DFT results

## trirutile MgBi2O6, Ga atom occupying a Mg lattice site, 1 in 4
PBEsol+D3 results
remark: doubtful: it includes the strain energy of another functional's geometry
ΔE_sub: 0.7 eV

## HfTiZr2Co2Si4 (C222)
N12 results
density of electronic states g(E) within roughly 0.4 eV on either side of the Fermi level: 0.865 states/eV per atom
spin polarization ratio near the Fermi energy: 9.77 %
max. atomic spin moment m_s: 0.642 Bohr magnetons
enthalpy of mixing ΔH_mix from the I-4m2 end members HfZrCoSi2 and TiZrCoSi2: 4.053 meV per atom

## Ge4N4SO (Cm)
DFT (PBEsol) results
average volume per atom: 15 Å³/atom

## rocksalt PbSe (Fm-3m)
DFT (PBEsol) results
length of lattice vector a: 6.103 angstrom
experimental value: a = 6.125 Å (cubic)

## AuCu3 (Pmmm)
BEEF-vdW results
density of electronic states g(E) within roughly 0.4 eV on either side of the Fermi level: 0.285 states/eV per atom

## cubic ReO3 (Pm-3m), N atom occupying an O lattice site, 4.17% N
HSE06 hybrid DFT results
remark: doubtful
density of electronic states g(E) within roughly 0.4 eV on either side of the Fermi level: 0.199 states/eV per atom

## BSF (Amm2), neutral Li interstitial defect, 24-atom cell, from the pure elements
r²SCAN+D3(BJ) results
defect formation enthalpy ΔH_f: -0.5 eV

## NiCuSn2 (P-3m1), (11-20) surface plane, 8.0 Å film
HSE06 hybrid DFT results
calculated VBM–CBM gap: 0.0 eV